{"compound": "[CuF4(H2O)2]− in water", "system": "six-coordinate octahedral, total spin 1", "method": "ωB97M-V/SMD//B3LYP-D4 with no outer waters", "HOMO energy [eV]": -11.421, "LUMO energy (may be a diffuse state) [eV]": -2.320, "continuum solvation energy [kJ/mol]": -395.2, "dipole moment (about the center of mass) [D]": 14.44}
{"compound": "the gas-phase ligand exchange TaI5 + TiCl4 → TaClI4 + TiCl3I", "method": "ωB97M-V//ωB97X-D3(BJ)", "remark": "not checked against measurements", "transition-state enthalpy at 298 K (relative to the separated reactants, singlet path, step 2 of 2) [kJ/mol]": -16.0}
{"compound": "unmodified nickel (111)", "system": "ordered monolayer of the thiol C18H38S (R-SH → RS* + ½ H2, R = octadecyl), packing density 5.5 molecules/nm², 2 per supercell", "method": "rev-vdW-DF2", "remark": "this kind of calculation missed its lab check; such tilts were far too large", "mean tilt of the tails from the surface normal [degrees]": 21}
{"compound": "gas-phase ligand-exchange reaction VCl4 + Si2H6 → VHCl3 + SiH3SiH2Cl", "method": "PBE0-D3(BJ)//ωB97X-D3(BJ)", "remark": "not checked against measurements", "reaction enthalpy at 298 K [kJ/mol]": 49.6}
{"compound": "C", "space_group": "Fd-3m", "system": "Ge on C's site next to a vacancy of C, charge +1, spin 1/2, about C2h symmetry, nucleus: C with 4 C at 1.53 to 1.56 Å, 1.53 Å from the atom with the most spin, mean of 2 alike", "method": "r2SCAN on HSE06 geometries", "net spin on the atom (in its Voronoi cell) [electrons]": -0.001}
{"compound": "Ni substituted on the Al site at the (211) twin boundary in CuAl2 (θ phase)", "system": "2.71 solute atoms/nm²", "method": "LAK + Landauer transport", "remark": "the same calculation in r2SCAN missed its lab check on pure metals' clean boundaries; may include another fault beside the boundary; may not be converged", "specific resistance added to the clean boundary's [fΩ m²]": 0.151, "specific resistance [fΩ m²]": 1.10, "mean electron reflection probability [%]": 50.6, "Landauer conductance per area [×10¹⁵ S/m²]": 0.4605}
{"compound": "the aqueous cleavage of the Si-N bond of SiF2-NH in the ring SiF2NH(SiH2NH)3 (a cluster model of silicon nitride) by water", "system": "3 further explicit waters, in pure water, associative path", "method": "ωB97M-V/C-PCM//B3LYP-D4", "remark": "this method missed its lab check", "Gibbs energy of the reactant complex relative to the separated reactants (25 °C) [kJ/mol]": 25.8, "Gibbs energy of the first transition state relative to the separated reactants (Si-O forms, 25 °C) [kJ/mol]": 44.4, "Gibbs energy of the first intermediate relative to the separated reactants (adduct, 25 °C) [kJ/mol]": 27.9, "Gibbs energy of the second transition state relative to the separated reactants (H transfer, 25 °C) [kJ/mol]": 45.7, "Gibbs energy of the second intermediate relative to the separated reactants (adduct, 25 °C) [kJ/mol]": 26.5, "Gibbs energy of the third transition state relative to the separated reactants (H transfer, 25 °C) [kJ/mol]": 39.7}
{"compound": "elementary step Ta(NH2)I5* → Ta(NH)I5* + H* on the N-terminated (10-11) surface of ε-phase TaN", "method": "harmonic transition-state theory on rev-vdW-DF2", "remark": "this method missed its lab check on barriers; only an estimate, as no saddle converged", "log10 of the forward rate constant in s⁻¹ (200 °C)": 10.6, "log10 of the forward rate constant in s⁻¹ (300 °C)": 10.9, "log10 of the forward rate constant in s⁻¹ (400 °C)": 11.1}
{"compound": "Cu at the Σ3 (111)[1-10] STGB of W (bcc)", "system": "interstitial site, solute coverage 5.75 atoms/nm²", "method": "PBEsol + SOC + Landauer transport", "remark": "the same calculation in r2SCAN missed its lab check on pure metals' clean boundaries; may not be converged", "specific resistance added to the clean boundary's [fΩ m²]": -0.4, "specific resistance [fΩ m²]": 1.04, "mean electron reflection probability [%]": 45.2, "Landauer conductance per area [×10¹⁵ S/m²]": 0.4337}
{"compound": "monolayer NbOBr2 (NbOI2 type)", "system": "+2% uniaxial strain, metal-oxygen chain axis, other axis fixed, relaxed from polar start", "method": "r²SCAN", "remark": "not checked against measurements", "calculated band gap [eV]": 1.3}
{"compound": "Hf(N(CH3)2)2Cp(NH) adsorbed on Hf/N-terminated HfN(100)", "method": "rev-vdW-DF2", "remark": "this method missed its lab check", "formation energy (against Hf(s), CH4(g), NH3(g) and H2(g)) [eV]": 3.60}
{"compound": "amorphous-phase MgSiO3", "system": "reaction Si-O + H2 → Si-H + H-O of one molecule with one Si-O bond, scission of one typical 1.68 Å bond, first shell of attacked Si: 4 O, of departing O: 2 Si + 1 Mg, O-centered angles involving this bond 90° and 154°", "method": "PBE0-D3(BJ) on r2SCAN+rVV10 geometries", "remark": "not checked against measurements; a learned potential made the glass; the search is unsure in glasses with a metal", "energy of the molecule beside the bond before it reacts (relative to the free gas and the empty glass) [eV]": -0.12}
{"compound": "step N2O* → N2* + O* on hfac-precovered Ir(111) (1.9 hfac/nm²)", "system": "1.61 nm² cell, hfac: hexafluoroacetylacetonate", "method": "harmonic transition-state theory on RPBE//rev-vdW-DF2", "remark": "the reactant is unbound in this method, so this means little", "log10 of the forward rate constant in s⁻¹ (200 °C)": 13.0, "log10 of the forward rate constant in s⁻¹ (300 °C)": 13.1, "log10 of the forward rate constant in s⁻¹ (400 °C)": 13.1}
{"compound": "alpha-aluminum(III) oxide", "system": "point defect Al_i, spin-polarized, total moment 1 μB at charge state 0 and 0 μB at charge state -1, not the lowest-energy structure but a metastable one at charge state 0", "method": "DD-r2SCAN", "transition level above valence band (0/-1) [eV]": 8.33, "transition level below conduction band (0/-1) [eV]": 1.82}
{"compound": "bare β-Ga2O3(010)", "system": "C atom (in C4H10AlO; bonded to 3 H and Al) of reacted AlMe2(OiPr) (split into C4H10AlO (on Ga and O) and CH3 (on Ga)), coverage 0.73 per nm²", "method": "HSE06 ΔSCF on r2SCAN+rVV10 geometries", "remark": "not checked against measurements; the surface is metastable, as it has a lower form; other products may be lower", "core-level C 1s binding-energy shift (relative to C bonded to 3 H and Al in gaseous AlMe2(OiPr)) [eV]": -0.91}
{"compound": "reactant complex of the gas-phase abstraction Ti(CH3CH(CH3)O)4 + CH3 → Ti(CH3CH(CH2)O)(CH3CH(CH3)O)3 + CH4", "system": "in the doublet electronic state", "method": "r2SCAN-D4//ωB97X-D3(BJ)", "remark": "not checked against measurements", "enthalpy at 298 K relative to the separated reactants [kJ/mol]": -5.5}
{"compound": "bare Ag(111)", "system": "ordered monolayer of the phosphonic acid C4H11O3P (R-PO(OH)2 → RPO3* + H2, R = butyl), 3.47 molecules per nm², 1 per cell", "method": "r2SCAN+rVV10 on rev-vdW-DF2 geometries", "remark": "this kind of calculation missed its lab check; such changes were mostly too negative", "change in work function on coating [eV]": 0.23}
{"compound": "the reaction SiICH2CHCH2* → SiCH2CHCH2* + I* on Co/Si-terminated CoSi2(110)", "method": "harmonic transition-state theory on rev-vdW-DF2", "remark": "this method missed its lab check on barriers", "log10 of the backward rate constant in s⁻¹ (300 °C, per site at unit coverages)": 6.2}
{"compound": "the reaction CNH2* → NH2* + C* on Si/Ti-terminated Ti5Si3(0001)", "method": "harmonic transition-state theory on rev-vdW-DF2", "remark": "this method missed its lab check on barriers; the program warned about an electronic state; an adsorbed atom has sunk below the surface; a lower path, on which other bonds change too, may exist", "log10 of the backward rate constant in s⁻¹ (300 °C, per site at unit coverages)": -25.5}
{"compound": "amorphous indium gallium zinc oxide with an atomic ratio of In:Ga:Zn = 3:1:1", "system": "H atom (neighbours Zn at 1.73 Å (which has 3 O), In at 1.98 Å (5 O); nearest O at 2.72 and 2.83 Å) at an O vacancy holding one H (charge 0; as H on metal; the missing O was bonded to 2 In and 2 Zn; nearest metals Zn at 1.9 Å, In at 2.3 Å, In at 2.3 Å, Zn at 2.5 Å and Zn at 3.1 Å)", "method": "LAK on r2SCAN geometries", "remark": "not checked against measurements; a learned potential made the glass; it may ionize in a larger cell; this form is never the stable one in HSE06", "isotropic ¹H hyperfine coupling [MHz]": 78.1, "principal ¹H hyperfine value (smallest in size) [MHz]": 74.0, "principal ¹H hyperfine value (middle in size) [MHz]": 76.1, "principal ¹H hyperfine value (largest in size) [MHz]": 84.2}
{"compound": "Si(111)–SiO2 interface model 2", "system": "O atom (bonded to 2 Si at 1.61 to 1.66 Å with an angle of 140°; 3.7 Å from the defect's centre; at the interface) at a Si dangling bond (backed by three Si, a centre of the Pb family) (charge -1; 1.2 Å into the Si from the interface) in a stack", "method": "r2SCAN ΔSCF on HSE06 geometries", "remark": "atoms' shifts narrowly missed their lab check; one small model of the interface", "core-level O 1s binding-energy shift (relative to the same atom without the defect) [eV]": -0.42}
{"compound": "Co(0001) (clean surface)", "system": "surface Co atom (bonded to 9 Co, and to C of the adsorbate; 0.1 Å above the adsorbate-free surface's top heavy atom; one of 3 alike) beside the adsorbed product of the step NMe2* → NMe* + CH3* (earlier: NMe2 is adsorbed alone), areal coverage of 1.19 per square nanometer", "method": "r2SCAN ΔSCF on r2SCAN+rVV10 geometries", "remark": "its lab check passed, but had no case like this; its calibration, in a metal, may not carry over; the product may have lower forms; about the mean of a spin-split line", "core-level Co 2p3/2 binding energy (from the Fermi level, calibrated to one measured line) [eV]": 778.37}
{"compound": "elementary step Al(CH3)2BrCl* → Al(CH3)2Br* + Cl* on D0₂₃-type ZrAl3(110) with Al termination", "method": "rev-vdW-DF2", "Al-Cl distance in the transition state (breaking bond) [Å]": 2.50, "magnitude of the transition state's imaginary frequency (rigid slab) [cm-1]": 66, "net Bader charge on the adsorbate in the transition state [e]": -0.99, "zero-point correction to the forward barrier [eV]": -0.01}
{"compound": "the gas-phase addition WOCl4 + HF → W(OH)Cl4F", "method": "transition-state theory with Eckart tunneling on CCSD(T)//ωB97X-D3(BJ)", "remark": "not checked against measurements; may be far slower at low pressure; its basis overbinds saddles with such heavy atoms, so the barrier is probably too low", "log10 of the rate constant in cm³ molecule⁻¹ s⁻¹ (100 °C, high-pressure limit)": -26.0, "log10 of the rate constant in cm³ molecule⁻¹ s⁻¹ (200 °C, high-pressure limit)": -23.4, "log10 of the rate constant in cm³ molecule⁻¹ s⁻¹ (300 °C, high-pressure limit)": -21.6, "log10 of the rate constant in cm³ molecule⁻¹ s⁻¹ (400 °C, high-pressure limit)": -20.3}